With PET-OMat-S (machine-learned potential), we obtain for Fe3CoNi [Fmm2, #42] (-2.4% biaxial strain in the (100) plane) a strain energy Es of 4.007 meV/atom and a direction-averaged in-plane stress σip (positive for tension) of -2.278 GPa. Calculations on MgZnO2 [C2/m] (-2.4% uniaxial strain along [100]) with MACE-MPA-0 (machine-learned potential) yield a strain energy Es of 4.517 meV/atom and a uniaxial stress (+ tensile, − compressive) of -6.026 GPa. With GGA-PBEsol, we obtain for spinel ZnIn2O4 [Fd-3m] (+2% uniaxial strain along [110], other dimensions held) a strain energy Es of 3.316 meV/atom and a uniaxial stress (+ tensile, − compressive) of 4.533 GPa. With GGA-PBE, we obtain for α-LiAlO2 [R-3m] (+0.8% uniaxial strain along [1-100]) a strain energy Es of 0.563 meV/atom and a uniaxial stress (+ tensile, − compressive) of 2.741 GPa.